## B4 Cr1 V3 (Pmm2)
r2SCAN meta-GGA results
ε1 at 633 nm: -2.1
imaginary part of the dielectric constant at a wavelength of 633 nm: 22

## rock-salt TmAs
r2SCAN meta-GGA results
ε1 at 633 nm: 8.5
imaginary part of the dielectric constant at a wavelength of 633 nm: 11

## Nb3 S6 Sb2 (P6₃/mcm)
r2SCAN meta-GGA results
ε1 at 633 nm: 9.6
imaginary part of the dielectric constant at a wavelength of 633 nm: 13

## Ga3 Ir4 Zr1 (P4/mmm)
r2SCAN meta-GGA results
ε1 at 633 nm: 8.9
imaginary part of the dielectric constant at a wavelength of 633 nm: 19